Calculated properties

Compound, Space group, Case, Theory, Remark, Result
8-formula-unit perovskite SrZrO3 cell containing 2 Er in place of Zr and 1 vacant O site, -, "lowest arrangement found, stress-free, space group Pm", DD-PBE0 on r²SCAN+rVV10 geometries, not checked against measurements; 4f levels left out, calculated band gap E_g 4.78 eV
a 4-atom Al cluster on monolayer MoTe2, -, unreacted with the surface, rev-vdW-DF2, the same calculation in r2SCAN+rVV10 missed its lab check, E_upright/heaped − E_flat 0.64 eV
amorphous In-Ga-Zn oxide (In:Ga:Zn = 2:3:1), -, "O atom (bonded to 1 In, 1 Ga and 1 Zn at 1.83 to 2.11 Å), defect-free, quenched sample 3", r²SCAN with semicore states, such values missed their lab check; a learned potential made the glass, oxygen-17 quadrupolar coupling C_Q 5.08 MHz
reaction of adsorbed NH3 with adsorbed Br to give adsorbed NH2 and adsorbed HBr on Mo(321) pre-covered with 6.3 Br atoms per nm², -, 1.11 nm² cell, optB88-vdW//rev-vdW-DF2, "not checked against measurements; the layer rearranges into a higher form than its reference, and a lower one may exist", reaction energy for separately adsorbed reactants and products 1.26 eV
amorphous In-Ga-Zn oxide (In:Ga:Zn = 2:1:1), -, "O atom (neighbours Zn at 1.87 Å (which has 4 O), Ga at 1.95 Å (5 O), Zn at 2.07 Å (4 O), In at 2.28 Å (5 O); 2.17 Å from the defect) at an O vacancy (charge +2; the missing O was bonded to 1 In, 1 Ga and 2 Zn; nearest metals Zn at 1.9 Å, Ga at 2.0 Å, In at 2.0 Å, Zn at 2.7 Å and Zn at 3.7 Å)", r²SCAN with a full core hole, such values missed their lab check; a learned potential made the glass; includes a lasting rearrangement of the glass, O K-edge NEXAFS onset shift referenced to the same atom without the defect -0.90 eV; centre-of-gravity shift of the O K-edge absorption spectrum with respect to the same atom in the defect-free cell -0.22 eV
"SiOₓ (amorphous, x = 1.5, cell formula Si44O66)", -, "reaction Si-Si + H2 → Si-H + H-Si of one molecule with one Si-Si bond, at one 2.36 Å bond picked for a low transition state, with the attacked Si bonded to 2 O and 2 Si, and the leaving Si to 2 O and 2 Si at angles of 97°, 115° and 117° to the bond", rev-vdW-DF2 on r²SCAN+rVV10 geometries, the same calculation in r2SCAN+rVV10 missed its lab check on reaction energies; the glass is a bond-switching model, ΔE_r with respect to the isolated gas molecule and the empty glass host (exothermic if < 0) 0.61 eV
α-cristobalite SiO2(101) with 4.9 single silanols per nm², -, "reaction Ga-O-H* + SiCl4 → Ga-O-SiCl3* + HCl (next cycle's ligand exchange; following O-H* + GaMe3 → O-GaMe2* + CH4 and then O-GaMe2* + H2O → O-GaMe(OH)* + CH4 and then O-GaMe(OH)* + H2O → O-Ga(OH)2* + CH4; the grafted Ga is bonded to one O and one OH of the surface), 1.63 nm² cell", r²SCAN+rVV10, not checked against measurements; the starting surface has a lower form, "pre-reaction adsorption energy (negative = energetically favorable) -0.50 eV; reaction energy after byproduct desorption, relative to the separated reactants -0.60 eV; overall reaction energy at the most favourable site found (isolated reactants → isolated products) -0.68 eV; energy change on going from infinitely separated reactants to surface-bound products, before any desorb -1.00 eV; ΔE_des (gaseous product) 0.40 eV"
alpha-Al2O3, R-3c, "Ge on Al's site next to Zr on Al's site, charge -1, spin 1/2, about C3 symmetry, nucleus: Zr with 6 O at 2.01 to 2.18 Å, part of the defect, 2.68 Å from the atom with the most spin", hybrid DFT (HSE06), the isotropic part lacks core polarization, axial hyperfine parameter b of ⁹¹Zr (defined by A∥ = a + 2b) -7.75 MHz
"Si(110), with one H on each top Si atom, then modified (added H: 1.6 per nm²)", -, "recoil ejection of H from the surface, kick along the outward normal to the H atom, which has 1 H-Si bond to the surface and is outermost, 1.25 nm² cell at 0 K, one trajectory after a recoil of 3.901 eV", r²SCAN molecular dynamics, -, "maximum force opposing ejection of the H atom 2.87 eV/Å; hydrogen height increase Δh at peak force 0.62 Å; θ_exit (from the surface normal, as the H comes clear) 33 degrees; lateral kinetic energy of the H atom as it clears the surface 0.08 eV; E_kin of the slab at the instant the ejected H clears the surface 0.04 eV; max atomic displacement (slab atoms, at the time of H escape) 0.08 Å"
amorphous Ga-Zn oxide (Ga:Zn = 1:2), -, "O atom (bonded to 2 Ga and 2 Zn at 1.88 to 2.15 Å), defect-free, quenched sample 7", LAK on r²SCAN geometries, such values missed their lab check; a learned potential made the glass, oxygen-17 quadrupolar coupling C_Q 3.49 MHz
reaction Ir(cod)(Cp)* → Ir(cyclo[CCHCHCHCH])(cod)* + H* on Ir(111) precovered with 7.4 O per nm², -, "1.61 nm² cell, cod: 1,5-cyclooctadiene", harmonic transition-state theory on optB88-vdW//rev-vdW-DF2, "the same calculation in rev-vdW-DF2 missed its lab check on clean surfaces' barriers; the barrier may be too high, as the path starts above the reactants' lowest state; any barrier to entering the layer is left out; may be too fast, as any rise to the separated fragments isn't counted", decadic logarithm of the reactive sticking coefficient at 300 °C in the absence of blocking by the layer 0.0
monoclinic HfO2, -, "Zr–Nb defect pair (Zr_Hf–Nb_Hf), charge +1, atom: Nb with 7 O at 1.92 to 2.25 Å, part of the defect", PBEsol ΔSCF on r²SCAN geometries, "such values missed their lab check, which had only other elements", Nb 3d core-level binding energy shift relative to substitutional Nb on the Hf site in charge state +1 -0.01 eV
a single Co adatom on Ru(0001) under 1.5% of biaxial compression, -, -, r²SCAN+rVV10, -, "nearest-neighbor Ru distance at the lowest-energy site 2.43 Å; adsorption height at the most stable site, measured from the clean surface's topmost atom 1.86 Å; net atomic charge from Bader analysis at the most stable site 0.24 e; unsigned Hirshfeld spin moment of the adatom in its ground-state adsorption site 2.16 Bohr magnetons; relative energy of the hcp site with respect to the fcc site -0.103 eV"
"F-transfer step from adsorbed SiHF to the Pt(111) surface, SiHF* → SiH* + F*", -, -, rev-vdW-DF2, the saddle has no imaginary mode on a rigid slab, fluorine-silicon distance in the activated complex (bond being broken) 4.51 Å; net QTAIM charge on the adsorbate in the transition state 0.87 e; ZPE(TS) − ZPE(reactant state) -0.04 eV
an O vacancy in amorphous In-Sn-Zn oxide (In:Sn:Zn = 1:1:1), -, "mean over sites, Fermi level at the conduction band minimum, against ½O2", DD-PBE0, a learned potential made the glass; not checked against measurements, formation energy in charge state +2 3.11 eV
[CrO2(OH)2](aq) + C4H6O6(aq) = [CrO2(C4H5O6)(OH)](aq) + H2O, -, "ligand, in any protonation state: L-tartrate", PBE0-D3(BJ)/SMD//B3LYP-D4 with no outer waters, "not checked against measurements, and ωB97M-V/SMD's mean absolute error on binding constants is 9.3 log units", common logarithm of the reaction equilibrium constant at 25 °C -1.6